First-principles data

crystal  case  theory  remark  result
a-InGaZnO$_4$  O atom (neighbours Ga at 1.85 Å (which has 4 O), Zn at 2.05 Å (5 O), In at 2.17 Å (5 O), In at 2.42 Å (5 O)), defect-free, melt-quenched sample 6  r2SCAN ΔSCF  not checked against measurements; a learned potential made the glass  core-level O 1s binding-energy shift (relative to its element's mean in the defect-free film) 0.15 eV
amorphous Al$_2$O$_3$ film on bixbyite-phase In$_2$O$_3$(001)  O atom (bonded to 2 Al at 1.80 to 1.93 Å and 1 In at 2.20 Å; 0.2 Å into the amorphous Al2O3 from the interface) in a stack  HSE06 ΔSCF  atoms' shifts narrowly missed their lab check; one small model of the interface; includes this model's interface dipole  core-level O 1s binding-energy shift (relative to the mean line inside the bixbyite In2O3) 0.15 eV
bare NiAl(110)  O atom (bonded to H and C, and to Al of the surface) of intact adsorbed HCOOH, coverage 1.08 per nm²  r2SCAN ΔSCF on r2SCAN+rVV10 geometries  not checked against measurements  core-level O 1s binding-energy shift (relative to O bonded to H and C in gaseous HCOOH, after adding the adsorbate-free surface's work function) -3.20 eV; initial-state part of the O 1s shift (relative to O bonded to H and C in gaseous HCOOH, after adding the adsorbate-free surface's work function) 0.32 eV; final-state (screening) part of the O 1s shift (relative to O bonded to H and C in gaseous HCOOH, after adding the adsorbate-free surface's work function) -3.52 eV
α-cristobalite SiO2(101) with 4.9 single silanols per nm²  O atom (in H3O3Si; bonded to O and Si) of the adsorbed product of the step O-SiH3* + O3 → O-SiH2(OOOH)* (earlier: SiH3(NiPr2) binds at O-H and loses NiPr2 as HNiPr2), coverage 0.61 per nm²  r2SCAN ΔSCF on r2SCAN+rVV10 geometries  not checked against measurements; the product may have lower forms  core-level O 1s binding-energy shift (relative to O bonded to O in gaseous O3) -2.93 eV; initial-state part of the O 1s shift (relative to O bonded to O in gaseous O3) -1.42 eV; final-state (screening) part of the O 1s shift (relative to O bonded to O in gaseous O3) -1.51 eV
amorphous In-Ga-Zn oxide (In:Ga:Zn = 2:1:2)  O atom (neighbours Ga at 1.83 Å (which has 4 O), Ga at 1.86 Å (5 O), Zn at 2.11 Å (5 O); 3.39 Å from the defect) at an O vacancy (charge 0; the missing O was bonded to 2 In and 2 Zn; nearest metals In at 2.0 Å, In at 2.2 Å, Zn at 2.6 Å, Zn at 3.1 Å and In at 3.7 Å)  LAK ΔSCF on r2SCAN geometries  not checked against measurements; a learned potential made the glass; it may ionize in a larger cell  core-level O 1s binding-energy shift (relative to its element's mean in the defect-free film) -0.12 eV
HfO$_2$/SiO$_2$/Si(001) structure with nitridation of the SiO$_2$ layer  O atom (bonded to 2 Si at 1.65 to 1.67 Å and 1 Hf at 2.49 Å; 2.7 Å into the amorphous SiO2 from the SiO2/HfO2 interface nearest the channel's lower face) in a stack  r2SCAN ΔSCF on HSE06 geometries  atoms' shifts narrowly missed their lab check; one small model of the interface  core-level O 1s binding-energy shift (relative to the mean line inside the amorphous SiO2 on the channel's upper face) 1.13 eV
clean α-Al$_2$O$_3$(0001)  O atom (bonded to C, and to Al of the surface; accepting an H bond from O) of intact adsorbed hexafluoroacetylacetone (enol), θ = 0.73 nm⁻²  PBEsol ΔSCF on r2SCAN+rVV10 geometries  not checked against measurements; at best metastable, as a reacted form is lower; a bond of the surface opens  core-level O 1s binding-energy shift (relative to O bonded to C in gaseous Hhfac) -1.48 eV
amorphous In-Ga-Zn oxide (In:Ga:Zn = 1:4:1)  O atom (of a hydroxyl; neighbours Ga at 1.96 Å (which has 5 O), In at 2.26 Å (6 O); H at 0.993 Å; 0.99 Å from the defect) at interstitial H (charge -1; as a hydroxyl; nearest metals Ga at 2.6 Å, In at 2.7 Å, In at 2.8 Å, In at 2.9 Å and Zn at 2.9 Å)  LAK ΔSCF on r2SCAN geometries  a learned potential made the glass; metals trap two of the electrons, and in HSE06 such forms are almost never as stable as charge +1; includes a lasting rearrangement of the glass; without the cell's charged background, about 0.2 eV higher per unit of positive charge  core-level O 1s binding-energy shift (relative to its element's mean in the defect-free film) 0.03 eV
a-InGaO (In:Ga = 2:1)  O atom (neighbours Ga at 1.89 Å (which has 4 O), Ga at 2.02 Å (5 O), In at 2.19 Å (7 O), In at 2.23 Å (6 O)), defect-free, melt-quenched sample 2  LAK ΔSCF on r2SCAN geometries  not checked against measurements; a learned potential made the glass  core-level O 1s binding-energy shift (relative to its element's mean in the defect-free film) 0.75 eV
bixbyite In$_2$O$_3$  substitutional Li impurity at the In site (Li$_\text{In}$), charge 0, on the In site with 6 O at 2.13 to 2.23 Å, atom: O with 1 O at 1.51 Å, 1 Li at 2.10 Å and 2 In at 2.32 to 2.36 Å, 2.1 Å from the defect  PBEsol ΔSCF on r2SCAN geometries  such values missed their lab check  core-level O 1s binding-energy shift (relative to the perfect crystal) 1.67 eV
nitrided SiO$_2$/Si(001)  O atom (bonded to 2 Si at 1.62 to 1.63 Å with an angle of 129°; 3.4 Å from the defect's centre; 2.0 Å into the amorphous SiO2 from the interface) at a Si dangling bond (backed by three Si) with added F (charge 0; 0.6 Å into the Si from the interface) in a stack  r2SCAN ΔSCF on HSE06 geometries  atoms' shifts narrowly missed their lab check; one small model of the interface  core-level O 1s binding-energy shift (relative to the mean line inside the amorphous SiO2 without the defect) -0.29 eV
a-Ga$_2$O$_3$  O atom (neighbours Ga at 1.83 Å (which has 4 O), Ga at 1.92 Å (6 O), Ga at 1.97 Å (5 O); 2.5 Å from the defect) at interstitial H (charge -1; as H on metal; nearest metals Ga at 1.6 Å, Ga at 2.0 Å, Ga at 2.7 Å, Ga at 2.8 Å and Ga at 3.2 Å)  HSE06 ΔSCF on r2SCAN geometries  not checked against measurements; a learned potential made the glass; usually not the lowest form at this charge; without the cell's charged background, about 0.2 eV higher per unit of positive charge  core-level O 1s binding-energy shift (relative to its element's mean in the defect-free film) -0.10 eV
a-InGaO (In:Ga = 1:1)  O atom (neighbours Ga at 1.81 Å (which has 4 O), Ga at 1.83 Å (4 O), In at 2.19 Å (6 O); 1.63 Å from the defect) at an O vacancy (charge +2; the missing O was bonded to 1 In and 3 Ga; nearest metals In at 2.0 Å, Ga at 2.3 Å, Ga at 2.5 Å, Ga at 2.6 Å and Ga at 2.9 Å)  LAK ΔSCF on r2SCAN geometries  not checked against measurements; a learned potential made the glass; without the cell's charged background, about 0.2 eV higher per unit of positive charge  core-level O 1s binding-energy shift (relative to its element's mean in the defect-free film) 0.49 eV
adsorbate-free Ru(0001)  O atom (in C4CrO4; bonded to C; one of 2 alike) of reacted Cr(CO)6 (split into C4CrO4 (on Ru) and 2 × CO (on Ru)), θ = 0.99 nm⁻²  RPBE ΔSCF on r2SCAN+rVV10 geometries  not checked against measurements; other products may be lower; a charge-transfer final state, so the main line may lie higher  core-level O 1s binding-energy shift (relative to O bonded to C in gaseous Cr(CO)6, after adding the adsorbate-free surface's work function) -3.06 eV
amorphous InGaZnO$_4$ capped with amorphous SiO$_2$  O atom (bonded to 1 Ga at 1.83 Å, 1 Zn at 2.03 Å and 1 In at 2.15 Å; 2.7 Å from the defect's centre; 3.9 Å into the amorphous InGaZnO4 from the interface) at an O vacancy with added H (charge +3; 1.8 Å into the amorphous InGaZnO4 from the interface) in a stack  PBEsol ΔSCF on HSE06 geometries  atoms' shifts narrowly missed their lab check; one small model of the interface; includes a wider rearrangement of the stack; atoms move off their sites; the passivant doesn't stay bonded at the defect  core-level O 1s binding-energy shift (relative to the same atom without the defect) 0.44 eV; initial-state part of the O 1s shift (relative to the same atom without the defect) 0.52 eV; final-state (screening) part of the O 1s shift (relative to the same atom without the defect) -0.08 eV
amorphous In-Ga-Zn oxide (In:Ga:Zn = 3:1:2)  O atom (neighbours Zn at 1.88 Å (which has 4 O), Zn at 1.91 Å (4 O), In at 2.14 Å (6 O)), defect-free, quenched sample 2  LAK ΔSCF on r2SCAN geometries  not checked against measurements; a learned potential made the glass  core-level O 1s binding-energy shift (relative to its element's mean in the defect-free film) -0.20 eV